Calculated properties

With r²SCAN, we obtain for an O atom (bonded to 2 In, 1 Ga and 1 Zn; 3.75 Å from the defect) at an O vacancy (charge +2; the missing O was bonded to 1 In, 1 Ga and 1 Zn; nearest metals In at 2.1 Å, Ga at 2.3 Å, Zn at 2.4 Å, In at 3.0 Å and In at 3.4 Å) in amorphous InGaZnO4 (remark: not checked against measurements; a learned potential made the glass; without the cell's charged background, about 0.2 eV higher per unit of positive charge; with the core hole its sign may differ) an initial-state O 1s core-level shift (CLS) from the mean O binding energy in the defect-free film of 0.58 eV and an initial-state ΔBE(O 1s) vs. the same atom without the defect of 0.39 eV. Calculations on an O atom (bonded to 3 In; to 3 In and 1 Ga without the defect; 2.21 Å from the defect) at an O vacancy (charge +2; the missing O was bonded to 4 In; nearest metals In at 2.0 Å, In at 2.3 Å, In at 2.4 Å, In at 2.4 Å and Ga at 3.3 Å) in amorphous In-Ga-Zn oxide (In:Ga:Zn = 3:1:2) with r²SCAN (remark: not checked against measurements; a learned potential made the glass; includes a lasting rearrangement of the glass; without the cell's charged background, about 0.2 eV higher per unit of positive charge; with the core hole its sign may differ) yield an initial-state O 1s core-level shift (CLS) from the mean O binding energy in the defect-free film of 0.01 eV and an initial-state ΔBE(O 1s) vs. the same atom without the defect of -0.60 eV. With r²SCAN, we obtain for an O atom (bonded to 4 In; 3.94 Å from the defect) at an O vacancy (charge 0; the missing O was bonded to 3 In and 1 Zn; nearest metals In at 1.8 Å, Zn at 1.8 Å, In at 2.5 Å, In at 3.1 Å and Zn at 3.6 Å) in amorphous In-Ga-Zn-O (In:Ga:Zn = 4:2:3) (remark: not checked against measurements; a learned potential made the glass; with the core hole its sign may differ) an initial-state O 1s core-level shift (CLS) from the mean O binding energy in the defect-free film of 0.47 eV and an initial-state ΔBE(O 1s) vs. the same atom without the defect of -0.12 eV. With r²SCAN, we obtain for an O atom (bonded to 3 In and 1 Ga; 2.87 Å from the defect) at an O vacancy holding one H (charge +1; as H on metal; the missing O was bonded to 1 In, 1 Ga and 1 Zn; nearest metals Ga at 1.8 Å, In at 2.3 Å, Zn at 2.6 Å, Ga at 3.3 Å and Zn at 3.5 Å) in amorphous In-Ga-Zn-O (In:Ga:Zn = 2:1:1) (remark: not checked against measurements; a learned potential made the glass; without the cell's charged background, about 0.2 eV higher per unit of positive charge; with the core hole its sign may differ) an initial-state O 1s core-level shift (CLS) from the mean O binding energy in the defect-free film of 0.54 eV and an initial-state ΔBE(O 1s) vs. the same atom without the defect of 0.07 eV. With r²SCAN, we obtain for an O atom (bonded to 2 Ga and 1 Zn; 3.07 Å from the defect) at an O vacancy holding one H (charge -1; as H on metal; the missing O was bonded to 2 Ga and 1 Zn; nearest metals Zn at 1.9 Å, Ga at 2.0 Å, Ga at 2.7 Å, Ga at 3.2 Å and In at 3.4 Å) in amorphous In-Ga-Zn-O (In:Ga:Zn = 1:3:2) (remark: not checked against measurements; a learned potential made the glass; metals trap two of the electrons, and in HSE06 such forms are almost never as stable as charge +1; without the cell's charged background, about 0.2 eV higher per unit of positive charge; with the core hole its sign may differ) an initial-state O 1s core-level shift (CLS) from the mean O binding energy in the defect-free film of 0.11 eV and an initial-state ΔBE(O 1s) vs. the same atom without the defect of -0.03 eV. With r²SCAN, we obtain for an O atom (bonded to 3 In; to 4 In without the defect; 2.72 Å from the defect) at an O vacancy (charge +2; the missing O was bonded to 3 In and 1 Zn; nearest metals In at 2.3 Å, In at 2.7 Å, Zn at 2.7 Å, In at 2.8 Å and In at 3.4 Å) in amorphous In-Ga-Zn-O (In:Ga:Zn = 5:1:3) (remark: not checked against measurements; a learned potential made the glass; includes a lasting rearrangement of the glass; without the cell's charged background, about 0.2 eV higher per unit of positive charge; with the core hole its sign may differ) an initial-state O 1s core-level shift (CLS) from the mean O binding energy in the defect-free film of -0.18 eV and an initial-state ΔBE(O 1s) vs. the same atom without the defect of 0.42 eV. With r²SCAN, we obtain for an O atom (bonded to 4 Zn; 2.18 Å from the defect) at an O vacancy (charge 0; the missing O was bonded to 1 In, 1 Ga and 2 Zn; nearest metals Zn at 1.6 Å, In at 1.9 Å, Zn at 2.3 Å, Ga at 2.5 Å and Zn at 3.2 Å) in amorphous In-Ga-Zn oxide (In:Ga:Zn = 1:1:2) (remark: not checked against measurements; a learned potential made the glass; it may ionize in a larger cell; includes a lasting rearrangement of the glass; with the core hole its sign may differ) an initial-state O 1s core-level shift (CLS) from the mean O binding energy in the defect-free film of 0.54 eV and an initial-state ΔBE(O 1s) vs. the same atom without the defect of 0.28 eV. With r²SCAN, we obtain for an O atom (bonded to 4 In; 3.86 Å from the defect) at an O vacancy holding one H (charge -1; as H on metal; the missing O was bonded to 1 In and 2 Ga; nearest metals Ga at 1.8 Å, In at 2.0 Å, Ga at 2.7 Å, Ga at 3.0 Å and Ga at 3.5 Å) in amorphous In-Ga oxide (In:Ga = 3:1) (remark: not checked against measurements; a learned potential made the glass; it may ionize in a larger cell; metals trap two of the electrons, and in HSE06 such forms are almost never as stable as charge +1; without the cell's charged background, about 0.2 eV higher per unit of positive charge; with the core hole its sign may differ) an initial-state O 1s core-level shift (CLS) from the mean O binding energy in the defect-free film of -0.09 eV and an initial-state ΔBE(O 1s) vs. the same atom without the defect of -0.06 eV.